Simulation summary

gas-phase dissociative electron attachment e⁻ + HfH(NMe2) → HfH + NMe2⁻
functional: B2GP-PLYP-D3(BJ)//ωB97X-D3(BJ)
remark: not checked against measurements; the spin-orbit correction may lower a closed shell slightly too much
thermodynamic threshold (T = 0 K): 3.76 eV

dissociation of an isolated WHF molecule into WF and H⁻ upon capture of a free electron
functional: B2GP-PLYP-D3(BJ)//ωB97X-D3(BJ)
remark: not checked against measurements
thermodynamic threshold (T = 0 K): 2.56 eV

gas-phase dissociative electron attachment e⁻ + MoCp(allyl)(CO)2 → Mo(allyl)(CO)2 + Cp⁻
functional: ωB97M-V//ωB97X-D3(BJ)
remark: not checked against measurements; a ground state's spin is unsure
thermodynamic threshold (T = 0 K): 3.08 eV

the gas-phase dissociative electron attachment e⁻ + TeH(SH) → Te(SH) + H⁻
functional: PBE0-D3(BJ)//ωB97X-D3(BJ)
remark: not checked against measurements
thermodynamic threshold (T = 0 K): 1.90 eV

dissociative ionization of gas-phase MoF6 by electron impact to give MoF5⁺ + F + 2e⁻
functional: ωB97M-V//ωB97X-D3(BJ)
remark: not checked against measurements
thermodynamic threshold (T = 0 K): 13.77 eV

the gas-phase dissociative ionization e⁻ + Ru(N2) → Ru + N2⁺ + 2 e⁻
functional: ωB97M-V//ωB97X-D3(BJ)
remark: not checked against measurements; unsure, as CCSD(T) disagrees; an atom's spin-orbit lowering may be too small
thermodynamic threshold (T = 0 K): 16.54 eV

dissociative electron attachment to gas-phase Cr(PF3) giving Cr⁻ + PF3
functional: B2GP-PLYP-D3(BJ)//ωB97X-D3(BJ)
remark: not checked against measurements
thermodynamic threshold (T = 0 K): -0.39 eV

the gas-phase dissociative electron attachment e⁻ + LaCl3(OH2) → LaCl3⁻ + H2O
functional: CCSD(T)//ωB97X-D3(BJ)
remark: not checked against measurements
thermodynamic threshold (T = 0 K): -0.50 eV